First-principles data

formula; system; functional; remark; adsorption energy prior to reaction, negative for binding [eV]; reaction energy from separated reactants to product [eV]
clean GaN(10-10) surface; "reaction B(C2H5)3(g) → B(C2H5)2* + C2H5* (dissociative adsorption; B(C2H5)2 goes to the N atom and C2H5 to the Ga atom) at two top atoms that face each other across a trough (bare Ga and bare N), 1.32 nm² cell"; RPBE//r²SCAN+rVV10; not checked against measurements; 0.24; -0.13